Simulation summary

According to PBEsol+D3, Cl4 Cs2 Sr1 (I4/mmm, No. 139) has a hole mass (harmonic mean over directions) of 2.992 m_e, a shear modulus (Hill average) of 9.16 GPa, a Young's modulus (Hill average) of 24.08 GPa, an elastic constant C11 of 53.02 GPa and an elastic constant C12 of 5.61 GPa.
At the DFT (r2SCAN) level, Mg3 S2 Se2 Te2 Zn3 (C2, No. 5) (remark: doubtful) shows a hole mass (harmonic mean over directions) of 0.435 m_e.
At the TM level, Be1 Ge1 Os1 (I4mm, No. 107) (remark: doubtful) shows a hole mass (harmonic mean over directions) of 0.273 m_e.
According to DFT-PBEsol, Be1 Cd4 S5 (I4̄, No. 82) has a hole mass (harmonic mean over directions) of 0.359 m_e, a shear modulus (Hill average) of 23.28 GPa, a Young's modulus (Hill average) of 62.61 GPa, an elastic constant C11 of 91.69 GPa and an elastic constant C12 of 50.45 GPa.
At the DFT (r2SCAN) level, Cs2 Li2 Se4 Zr1 (C222, No. 21) shows a hole mass (harmonic mean over directions) of 1.112 m_e.
At the DFT-PBEsol level, Ac1 K2 La1 Te4 (P2/m, No. 10) shows a hole mass (harmonic mean over directions) of 0.454 m_e, a shear modulus (Hill average) of 14.88 GPa, a Young's modulus (Hill average) of 37.41 GPa, a Poisson's ratio (Hill average) of 0.257 and a longitudinal speed of sound in a polycrystal of 2.987 km/s.
At the DFT (r2SCAN) level, Ca1 O6 Se1 Si1 (P312, No. 149) (remark: doubtful) shows a hole mass (harmonic mean over directions) of 4.728 m_e.
According to DFT-PBEsol, ScTlGeI6 (P312) has a hole mass (harmonic mean over directions) of 3.545 m_e, a shear modulus (Hill average) of 6.24 GPa, a Young's modulus (Hill average) of 16.53 GPa, an elastic constant C11 of 31.24 GPa and an elastic constant C12 of 16.71 GPa.
At the DFT-PBEsol level, Be1 Cd3 S1 Te3 (R3m, No. 160) shows a hole mass (harmonic mean over directions) of 0.185 m_e, a shear modulus (Hill average) of 17.69 GPa, a Young's modulus (Hill average) of 47.25 GPa, an elastic constant C11 of 71.92 GPa and an elastic constant C12 of 32.96 GPa.
At the OFR2 level, Al6 C6 Ca1 Mg2 (P3̄1m, No. 162) shows a hole mass (harmonic mean over directions) of 0.661 m_e and an energy of mixing from MgAl2C2 and CaAl2C2 in the P-3m1 structure of 17.55 meV/atom.
According to MS1, Bi1 Cd2 In1 O6 (R3, No. 146) has a hole mass (harmonic mean over directions) of 1.872 m_e.
According to DFT (LDA), Ag1 B1 S2 (C2/c, No. 15) has a hole mass (harmonic mean over directions) of 0.612 m_e.
According to DFT-PBEsol, Br6 Ca1 Cd1 In1 Na1 (R3, No. 146) has a hole mass (harmonic mean over directions) of 3.504 m_e, a shear modulus (Hill average) of 7.31 GPa, a Young's modulus (Hill average) of 19.99 GPa, an elastic constant C11 of 36.32 GPa, an elastic constant C12 of 22.99 GPa and an elastic constant C13 of 20.12 GPa.
At the vdW-DF2 level, As1 Ba1 O3 (Fm3̄m, No. 225) (remark: doubtful: the gap is so narrow that the bands may be inverted) shows a hole mass (harmonic mean over directions) of 0.727 m_e.
According to DFT-PBEsol, Br1 Cs3 O4 S1 (P4̄3m, No. 215) (remark: doubtful) has a hole mass (harmonic mean over directions) of 6.325 m_e.
At the DFT (r2SCAN) level, half-Heusler TiPdGe shows a hole mass (harmonic mean over directions) of 0.769 m_e.
According to DFT-PBEsol, Ag2 S3 Ti1 (Cmc2₁, No. 36) has a hole mass (harmonic mean over directions) of 0.501 m_e.
According to TASK, Ge1 Hf1 O8 Si2 (Immm, No. 71) has a hole mass (harmonic mean over directions) of 1.521 m_e.
According to DFT (r2SCAN), Cd5 S1 Se2 Te2 (P1, No. 1) has a hole mass (harmonic mean over directions) of 0.261 m_e, a highest zone-centre vibration of the computed cell of 256.2 cm⁻¹ and an energy of mixing from Cd5STe4 and Cd5SSe4 in the I-4 structure of 6.173 meV/atom.
At the LMBJ level, pseudocubic Si₃P₄ (P4̄3m, No. 215) shows a hole mass (harmonic mean over directions) of 0.333 m_e.
At the DFT (r2SCAN) level, Au4 Ga3 Hf4 In1 (P4̄3m, No. 215) shows a hole mass (harmonic mean over directions) of 0.493 m_e, a highest zone-centre vibration of the computed cell of 192.4 cm⁻¹ and an energy of mixing from HfAuIn and HfAuGa in the F-43m structure of 10.14 meV/atom.
At the DFT-PBEsol level, Ag1 Hg1 Li1 Si1 Te4 (I4̄, No. 82) shows a hole mass (harmonic mean over directions) of 0.214 m_e, a shear modulus (Hill average) of 12.67 GPa, a Young's modulus (Hill average) of 34.09 GPa, an elastic constant C11 of 49.32 GPa and an elastic constant C12 of 32.33 GPa.
According to BEEF-vdW, Cs2CaCd2S4 (C2/m) has a hole mass (harmonic mean over directions) of 0.998 m_e.
At the r2SCAN+D3(BJ)-ATM level, Cd1 Mg1 P4 Si2 (I4̄, No. 82) shows a hole mass (harmonic mean over directions) of 0.371 m_e, a highest zone-centre vibration of the computed cell of 486.7 cm⁻¹ and an energy of mixing from CdSiP2 and MgSiP2 in the I-42d structure of -2.024 meV/atom.